At the GGA-PBEsol level, InMgLi (space group I4mm) shows a crystal density of 4.00 g/cm3 and a DOS(EF) of 0.29 per eV per atom.